Hf3Zr2VN6 (space group P4mm), neutral point defect Va_N (site 4 of 6), 48-atom cell | r²SCAN+rVV10 (remark: not the ground state; doubtful) | net spin moment of the cell 8.52 μB
In3GaAs4 (space group R3m) | r2SCAN meta-GGA | lattice constant a 4.244 Å | lattice constant c 83.30 Å
(010)-oriented Ge3SSeTe surface (space group Cm), 7.9 Å film | DFT-LDA | computed smallest direct gap 0.856 eV
(010)-oriented CsKC2 surface (space group Pnma), 11.7 Å film | HSE06 hybrid DFT | surface energy 0.25 J/m²
(001)-oriented BeTl2GeTe4 surface (space group I-42m), 16.4 Å film | DFT-LDA | ionization potential 4.93 eV
CdHgTe2 (space group P21/c), ultrathin sheet, 1 layer | r²SCAN+D3(BJ) | electron affinity 4.11 eV
(100)-oriented PdNiP surface (space group P4/nmm), 3.6 Å film | DFT (PBEsol) | surface energy 1.33 J/m²
Hf4Zr3ScAl12 (space group P1) | PET-OMat-S (machine-learned potential) | formation energy -0.46 eV per atom